## amorphous InGaZnO4, reaction Zn-O + H2S → Zn-SH + H-O of one molecule with one Zn-O bond, at one 2.06 Å bond picked as typical, with the attacked Zn bonded to 5 O, and the leaving O to 1 Ga, 1 Zn and 2 In at angles of 95°, 104° and 125° to the bond, in the product
r2SCAN+rVV10 results
remark: a learned potential made the glass; other bonds change too; the molecule falls apart with no barrier
separation between the Zn under attack and the departing O: 3.17 Å
interatomic distance from the attacked Zn center to the S of the reacting molecule: 2.47 Å
distance between the attacking molecule's sulfur and the transferring hydrogen: 2.11 Å
internuclear distance r from the migrating H to the leaving-group O: 0.98 Å

## amorphous In-Ga-Zn oxide (In:Ga:Zn = 1:3:6), Zn atom (bonded to 4 O at 1.94 to 2.04 Å) (the higher in coupling of 2 such), defect-free, quenched sample 6
HSE06 on r2SCAN geometries results
remark: such values missed their lab check; a learned potential made the glass
⁶⁷Zn quadrupolar coupling constant C_Q: 18.2 MHz

## C₂H₅* → CH₃CH* + H* on Rh(100)
rev-vdW-DF2 results
length of the breaking C-H bond in the transition state: 1.60 Å
abs(ν_imag) at the TS, rigid slab: 760 cm-1
Bader charge on the adsorbate in the transition state (net): -0.12 e
ΔE_ZPE‡ for the forward reaction: -0.11 eV

## O vacancy near the interface in Hf₀.₅Zr₀.₅O₂/SiO₂/Si(001), 2.7 Å into the amorphous Hf0.5Zr0.5O2 from interface 2, the first interface of SiO2 with Hf0.5Zr0.5O2, at a site bonded to 1 Hf + 2 Zr
HSE06 results
remark: one site in one model
net spin moment, q = 0: 0.00 Bohr magnetons
shortest distance between neighboring atoms across the vacancy, Zr-Hf, charge state 0: 3.23 Å

## HfB2 (P6/mmm), interstitial O, most stable site, O next to 1 B, O taken from H2O with release of H2
r²SCAN results
remark: not checked against measurements
heat of solution without zero-point correction: 4.34 eV
ZPE-corrected solution energy: 4.17 eV

## Zn₂SiO₄ in the amorphous state, reaction Zn-O + HF → Zn-F + H-O of one molecule with one Zn-O bond, one 2.03 Å Zn–O bond selected for low product energy, attacked Zn with 4 O neighbours, leaving O with 1 Si and 2 Zn neighbours at 91° and 139° to the bond
r2SCAN+rVV10 results
remark: this method missed its lab check on reaction energies; a learned potential made the glass; other bonds change too; the search is unsure in glasses with a metal; the molecule splits at another bond first; the attacked bond doesn't fully break
reaction energy ΔE referenced to the isolated molecule and the bare glass, negative if favorable: -1.76 eV

## reaction Co(acac)2* → Co(CH3C(O)CC(CH3)O)(acac)* + H* on Co/Si-terminated CoSi2(110), acac: acetylacetonate
r2SCAN+rVV10//rev-vdW-DF2 results
remark: this method puts whole depositions too far uphill; may be bound too weakly, as this method favours another spin
surface reaction energy ΔE, each adsorbate in its own cell: 0.66 eV

## Mg in place of one Mo atom 4.6 Å below the Mo/Si-terminated tetragonal MoSi2(110) surface
BEEF-vdW on rescaled rev-vdW-DF2 geometries results
remark: the same calculation in rev-vdW-DF2 missed its lab check on pure metals
substitutional energy of Mg at the Mo site (μ_Mg and μ_Mo from the pure solids): 3.27 eV

## Ti-doped m-ZrO₂ (P21/c), 12.5 cat% Ti, coherent with the (111) plane of the polar phase at +2% biaxial strain, in its own most stable orientation, one SQS supercell (Zr₂₈Ti₄O₆₄)
HSE06 on r2SCAN+rVV10 geometries results
remark: not checked against measurements; the polar phase is strongly distorted
energy difference from the polar Pca2_1 film, E − E_film(Pca2_1): 1.8 meV per formula unit

## AlInP₂ (No. 115), In-site K
HSE06 results
emission linewidth at 300 K for hole capture by the -2 charge state: 0.32 eV

## amorphous-phase Ni₂Si, MQ structure, ferromagnetic initial magnetization
PBEsol results
remark: a learned potential made the glass
average size of the atomic magnetic moments: 0.00 Bohr magnetons
largest atomic moment (magnitude): 0.00 Bohr magnetons

## diamond cubic Si (No. 227), N-Bi pair (Nᵢ–Bi(Si)), spin state with total moment 1 μB for defect charge +1 and 0 μB for defect charge 0
HSE06 results
remark: such energies were too low in their lab check
classical (Franck-Condon) emission energy for radiative electron capture at charge +1: 0.38 eV
vertical photoionization energy for electron emission from charge state 0: 1.10 eV
vertical excitation energy from the VBM to the defect level, initial charge state +1: 0.76 eV

## wurtzite-phase Al₀.₆₇Sc₀.₃₃N (0001) layer between two grounded Ti-terminated TiN (111) contacts, 8 cation planes thick, ordered alloy with zigzag chains of the rarer cation, rock-salt TiN strained to fit the film, single domain, with Al in place of the metal of the electrode's first plane at its top interface
r2SCAN+rVV10 results
remark: not checked against measurements; the electrode is strained by up to 5.6%; an interface reacted
average electron barrier of the two contacts, poled up minus poled down: 0.01 eV
energy per unit area for upward polarization relative to downward: -1.12 J/m²
V_TE at which both polarities are equally favorable in energy (first-order estimate): 0.49 V

## SiC (No. 216), Li_i at the Si-terminated core of the 90° Shockley partial, Burgers vector 1/6⟨112⟩, line along ⟨110⟩, glide plane (111), core structure: glide set, with the double-period reconstruction, one defect per 12.3 Å of line
r²SCAN results
remark: this method missed its lab check in Si
segregation energy to the dislocation for charge state +1, sign chosen so that positive means attraction: 0.51 eV

## monoclinic HfO₂, Hf-site Ba, charge -1, spin 1/2, about C1 symmetry, nucleus: O with 1 O at 2.04 Å and 4 Hf at 2.12 to 2.75 Å, with the most spin
DD-PBE0 on HSE06 geometries results
remark: this charge is never the stable one
a_iso(¹⁷O): -81.5 MHz
electron–nuclear dipolar coupling constant T for ¹⁷O (A∥ = A_iso + 2T): -85.5 MHz
eQV_zz/h at the ¹⁷O nucleus: -7.44 MHz
∫(ρ↑ − ρ↓) dV over the atom's Voronoi cell: 0.519 electrons

## the reaction cyclo[CCCH2CH2CH(O)CCHCH]* → CHCHCCH(O)CH2CH2CC* on Ir(100)
RPBE//rev-vdW-DF2 results
activation energy from the adsorbed reactant: 0.79 eV

## thermal ALD of Mo5Si3 on Si-terminated Mo5Si3(110) from MoI4, then Si2H6, doses: 10 Pa for 2 s then 100 Pa for 10 s, with 5 s purges
a mean-field microkinetic model on RPBE//rev-vdW-DF2 (worse than guessing on published processes) results
remark: this model missed its lab check; growth from the precursor alone may be false; some by-products' volatility is assumed; no growth of Mo5Si3; that may be false, as this functional puts deposition too far uphill
net growth per cycle of molybdenum at a deposition temperature of 100 °C: 0.00 atoms/nm²
net growth per cycle of silicon at a deposition temperature of 100 °C: 0.00 atoms/nm²
net growth per cycle of molybdenum at a deposition temperature of 200 °C: 0.00 atoms/nm²
net growth per cycle of silicon at a deposition temperature of 200 °C: 0.00 atoms/nm²

## α-cristobalite SiO₂(101) with a single-silanol density of 4.9 nm⁻², band of the O-H stretch of weakly hydrogen-bonded OH bonded to Si (the lower in wavenumber of 2 such; one mode per cell) at the reacting site after the step Hf-O-H* + AlMe3 → Hf-O-AlMe2* + CH4 (earlier: HfCl4 binds at O-H and loses Cl as HCl, then H2O replaces the grafted group's Cl with OH, releasing HCl (three times)), lateral cell size 1.6 nm²
rev-vdW-DF2 results
remark: such values missed their lab check in r2SCAN+rVV10; the product may have lower forms
ω_harm: 3583 cm-1

## baddeleyite (ZrO₂), Ca-C pair (Ca(Zr)–C(O)), charge -1, at a 3-fold site of O, C1 symmetry, local vibrational mode: the only one, mainly a stretch of O-C
PBEsol at r2SCAN's lattice results
remark: its lab check passed, but had no case like this
harmonic vibrational wavenumber: 957 cm-1

## solid Zr(C7H15N2O)4 (C7H15N2O has SMILES CCN(C)C([O-])=NC(C)C), molecular crystal, space group P21/c, Z = 4 in the primitive cell, hypothetical structure based on the Hf analogue
r2SCAN+rVV10//rev-vdW-DF2 results
remark: the same calculation in rev-vdW-DF2 missed its lab check on differences between like compounds
E_sub (no ZPE or thermal corrections): 188.4 kJ/mol
enthalpy of sublimation at 298 K, estimated as the static sublimation energy minus 2RT: 183.4 kJ/mol

## wurtzite Al0.67Sc0.33N with Zn on 4.17% of the cation sites and Hf on 4.17% of the cation sites, stress-free, one quasi-random Al28Sc16Hf2Zn2N48 cell, uniform polarization reversal through the layered hexagonal structure
r²SCAN results
remark: the same calculation in r2SCAN+rVV10 missed its lab check; real films switch at far lower fields
intrinsic coercive field from max. dE/dP along the path, forward switching: 10.5 MV/cm
E_c (intrinsic, max. path slope, backward): 9.8 MV/cm

## zinc-blende BP, B-site Re, chemical potentials referenced to the elemental phases
rev-vdW-DF2 with HSE06 band edges results
remark: not checked against measurements
defect formation energy at mid-gap: 4.35 eV
most stable charge state with the Fermi level at midgap: 0.00 e

## CH₃NC(CH₃)NCH₂ on Al/Ru-terminated RuAl(110)
rev-vdW-DF2 results
shortest C–Ru bond length between adsorbate and surface: 2.15 Å
shortest H–Ru bond length between adsorbate and surface: 1.85 Å
shortest N–Al bond length between adsorbate and surface: 1.94 Å
shortest N–Ru bond length between adsorbate and surface: 2.15 Å
adsorbate C–H bond length: 1.20 Å
max. C-N bond length (adsorbate): 1.47 Å

## C (No. 227), Mg-Ge pair (Mg(C)–Ge(C)), charge +1, spin 1/2, about Cs symmetry, nucleus: Ge with 4 C at 1.85 to 2.35 Å and 1 Mg at 2.25 Å, part of the defect, 2.45 Å from the atom with the most spin
HSE06 results
remark: the isotropic part lacks core polarization
⁷³Ge hyperfine principal value A_1 (ordered by increasing magnitude): 21.6 MHz
⁷³Ge principal hyperfine coupling constant of intermediate magnitude: 22.8 MHz
largest-magnitude principal value of the ⁷³Ge hyperfine tensor: 25.8 MHz